DFT (r2SCAN) run on Y3Al (space group Pm-3m) finished: elastic stiffness coefficient c44 = 40.45 GPa, ν (Hill average) = 0.225, longitudinal sound velocity vl (polycrystalline) = 4.654 km s⁻¹, speed of sound (shear waves, polycrystal) = 2.771 km s⁻¹, Debye temperature from elastic constants = 303.1 K
PET-OMat-S (machine-learned potential) run on intermetallic Mo3Cu2Al (space group P4/mmm) finished: elastic stiffness coefficient c44 = 106.9 GPa, ν (Hill average) = 0.389, longitudinal sound velocity vl (polycrystalline) = 5.428 km s⁻¹, speed of sound (shear waves, polycrystal) = 2.312 km s⁻¹, Debye temperature from elastic constants = 320.7 K
PET-OMat-S (machine-learned potential) run on intermetallic Ag2CuIn (space group P4/mmm) finished: elastic stiffness coefficient c44 = 30.63 GPa, ν (Hill average) = 0.383
MACE-MPA-0 (machine-learned potential) run on BGe2P (space group I-42d) finished: elastic stiffness coefficient c44 = 58.49 GPa, maximum zone-centre phonon frequency ω_max of the modelled cell = 474.0 cm^-1, ν (Hill average) = 0.326, empirical-model Hv = 6.800 GPa, longitudinal sound velocity vl (polycrystalline) = 6.138 km s⁻¹, speed of sound (shear waves, polycrystal) = 3.118 km s⁻¹
PET-OMAD-S (machine-learned potential) run on gold indium palladium antimonide (AuIn2Pd2Sb) (space group R-3m) finished: elastic stiffness coefficient c44 = 21.91 GPa, ν (Hill average) = 0.395, longitudinal sound velocity vl (polycrystalline) = 3.560 km s⁻¹, speed of sound (shear waves, polycrystal) = 1.483 km s⁻¹, Debye temperature from elastic constants = 184.1 K
PET-OMat-S (machine-learned potential) run on titanium vanadium nickel silicide (TiVNi2Si4) (space group P4/mmm) finished: elastic stiffness coefficient c44 = 55.75 GPa, ν (Hill average) = 0.356
MACE-MPA-0 (machine-learned potential) run on AlGa3PSb3 (space group R3m) finished: elastic stiffness coefficient c44 = 24.19 GPa, ν (Hill average) = 0.284, empirical-model Hv = 4.008 GPa, longitudinal sound velocity vl (polycrystalline) = 4.295 km s⁻¹, speed of sound (shear waves, polycrystal) = 2.357 km s⁻¹, Debye temperature from elastic constants = 259.3 K
PET-MAD-S 1.6 (machine-learned potential) run on LuGe2TaO8 (space group I-4) finished: elastic stiffness coefficient c44 = 71.43 GPa, ν (Hill average) = 0.311, longitudinal sound velocity vl (polycrystalline) = 6.325 km s⁻¹, speed of sound (shear waves, polycrystal) = 3.312 km s⁻¹, Debye temperature from elastic constants = 506.2 K